Simulation summary

ordered CdS0.4Te0.6 [Imm2]
functional: Stillinger-Weber (force field)
mean atomic volume: 30 Å³ per atom

orthorhombic CaVO3 [Pnma], (100) surface, 10.6 Å film
functional: r2SCAN
surface energy σ: 0.9 J/m2

6H-perovskite Ba3LaRu2O9, Re substitutional on Ru, 1 out of 4
functional: r2SCAN
remark: doubtful
total spin moment per cell: 3 μ_B
largest local spin magnetic moment μ_spin: 0.911 μ_B

NbRh(100) surface [Pmma], slab thickness = 6.8 Å
functional: SG4
remark: doubtful: it includes the strain energy of another functional's geometry
surface energy σ: 2.6 J/m2

MgS [Pmmn]
functional: PBE0
computed largest eigenvalue gap in the neighborhood of the Fermi level: 5.163 eV
computed ε(lowest unoccupied) − ε(highest occupied): 5.163 eV

ordered Ba0.5Ca0.5Au [P4/mmm], Zr substitutional on Ca, 1 out of 8
functional: HSE06
density of electronic states g(E) within roughly 0.4 eV on either side of the Fermi level: 0.603 states/eV per atom

Ge4Si3C3 [Cm], neutral Ge vacancy (next to 1 C), 30-atom cell, from the pure elements
functional: HSE06
remark: doubtful: it includes the strain energy of another functional's geometry
E_f: 0.7 eV

BeHg3Te4 [I-42m], Cd substitutional on Hg (site 2 of 2), 1 out of 12
functional: HSE06
remark: doubtful: it includes the strain energy of another functional's geometry
substitutional energy: -0.6 eV

Si7C [I-42m], neutral C self-interstitial, in the silicon-rich limit, using a cell of 32 atoms
functional: LDA
remark: doubtful: it includes the strain energy of another functional's geometry
E_f: 1.9 eV

AgAu3Hg4SeS3 [P1]
functional: r2SCAN
remark: doubtful: it relaxed to a cell whose proportions differ from the given one's by over 8%
hole effective mass (harmonic mean over directions): 0.394 m₀
mixing energy relative to AgAu3Hg4S4 and AgAu3Hg4Se4 in the P-1 structure: 1.094 meV atom⁻¹

Cs2MnCl6(110) surface [Fm-3m], slab thickness = 14.3 Å
functional: WC
electron affinity: 5.2 eV

Ga2S2Se [C2/m]
functional: rev-vdW-DF2
lattice parameter along the a axis: 6.247 angstrom
b: 3.609 angstrom
length of lattice vector c: 9.054 angstrom
crystal density: 4.724 g/cm³
average nearest-neighbor distance: 2.449 angstrom
average nearest-neighbor distance around Se (CN = 6): 2.767 angstrom

SrAlNbO5 [C2/c]
functional: r2SCAN
computed largest eigenvalue gap in the neighborhood of the Fermi level: 3.697 eV
computed ε(lowest unoccupied) − ε(highest occupied): 3.697 eV

Mg2AgInSe4 [I-42m]
functional: r2SCAN
K_0: 51 GPa

Pb2CdTe3 [Immm]
functional: HSE06
computed ε(lowest unoccupied) − ε(highest occupied): 0.175 eV

AgH3NBr(010) surface [P21/m], slab thickness = 5.9 Å
functional: r2SCAN
electron affinity: 2.4 eV